How well do first-principles methods describe BrF5 (Cmc21)?

Density. Calculations give 3.39 g/cm³ with r2SCAN+rVV10, 3.02 g/cm³ with HSE06+D3 and 3.266 g/cm³ with r2SCAN+D3(BJ). In the lab it is 3.09 g/cm³ (212 K).